DFT results

We ran the study of doping limits (r2SCAN+rVV10, against HSE06's band edges) on ordered AgInTe0.5S1.5 (C2, no. 5) and found that its CBM energy minus n-type Fermi-level pinning energy is 0.03 eV, its p-type Fermi level limit above Ev is 0.32 eV and its larger of the doping-limit offsets EC − E_lim(n) and E_lim(p) − EV is 0.32 eV.
When ordered ZnSnAs1.5P0.5 (C2, no. 5) is calculated with the study of doping limits (r2SCAN+rVV10, against HSE06's band edges), the CBM energy minus n-type Fermi-level pinning energy is -0.10 eV, the p-type Fermi level limit above Ev is -0.15 eV and the lower of the n-type and p-type doping limits is -0.15 eV.
When TlSmW2O8 (C2/c, no. 15) is calculated with the study of doping limits (r2SCAN, against HSE06's band edges), the CBM energy minus n-type Fermi-level pinning energy is 0.51 eV and the p-type Fermi level limit above Ev is 1.18 eV.
We ran the study of doping limits (r2SCAN, against HSE06's band edges) on ordered MgSn0.5Ge0.5N2 (Pmn21, no. 31) and found that its CBM energy minus n-type Fermi-level pinning energy is -0.08 eV and its p-type Fermi level limit above Ev is 1.14 eV.
When Nb2O2(Se2O5)(SeO3)2 (Pc, no. 7) is calculated with the study of doping limits (r2SCAN+rVV10, against HSE06's band edges), the CBM energy minus n-type Fermi-level pinning energy is 0.99 eV and the p-type Fermi level limit above Ev is 1.39 eV.
We ran the study of doping limits (r2SCAN+rVV10, against HSE06's band edges) on Pr3BiO4Br4 (Pmm2, no. 25) and found that its CBM energy minus n-type Fermi-level pinning energy is 1.00 eV and its p-type Fermi level limit above Ev is 0.55 eV.
When Ba2ZnS3 (Pnma, no. 62) is calculated with the study of doping limits (r2SCAN, against HSE06's band edges), the CBM energy minus n-type Fermi-level pinning energy is 0.21 eV, the p-type Fermi level limit above Ev is 0.20 eV and the larger of the doping-limit offsets EC − E_lim(n) and E_lim(p) − EV is 0.21 eV.
We ran the study of doping limits (r2SCAN, against HSE06's band edges) on hollandite-type KAlTi3O8 (Cm, no. 8) and found that its CBM energy minus n-type Fermi-level pinning energy is 0.40 eV and its p-type Fermi level limit above Ev is 2.14 eV.